{"compound": "tetragonal Sr-Hf-Pt compound SrHfPt(100) surface", "space_group": "P4/nmm, #129", "system": "9.3 Å thick film", "method": "r2SCAN+SOC", "work function [eV]": 3.08}
{"compound": "cubic Zr-Rh-Ni-In compound ZrRhNiIn", "space_group": "F-43m, #216", "system": "neutral point defect Vac_Zr, simulation box of 32 atoms", "method": "SCAN+rVV10", "density of states within about 0.4 eV of the Fermi level [states/eV per atom]": 0.732}
{"compound": "orthorhombic CdHg6SeTe6", "space_group": "Imm2, #44", "system": "neutral point defect Cd_Te (site 1 of 3), simulation box of 28 atoms", "method": "r2SCAN meta-GGA", "mean outward shift of the defect site's first shell of neighbours [Å]": -0.011, "largest shift of a host atom [Å]": 0.445}
{"compound": "tetragonal Li2CaHfF8 (lithium calcium hafnium fluoride)", "space_group": "I-4, #82", "system": "point defect Pb_Li (site 2 of 2), 1 in every 4 substituted", "method": "DFT-LDA", "net spin moment of the cell [μB]": 1.002, "largest spin moment on one atom [μB]": 0.308}